Formula & Case & Method & Remark & Principal component of A(¹⁷⁷Hf) with the smallest absolute value [MHz] & ¹⁷⁷Hf A-tensor eigenvalue of intermediate magnitude [MHz] & ¹⁷⁷Hf principal hyperfine coupling constant (largest in magnitude) [MHz] \\
\hline
monoclinic hafnium(IV) oxide & indium on the hafnium site neighboring an oxygen vacancy, charge -2, spin 1/2, on the O site with 3 Hf at a mean 2.08 Å, about C1 symmetry, nucleus: Hf with 7 O at 2.04 to 2.26 Å, 5.8 Å from the atom with the most spin & hybrid DFT (HSE06) & hardly checked against measurements for such a metal; the orbital term is left out, and may be large; the isotropic part lacks core polarization & 9.04 & 9.73 & 10.4 \\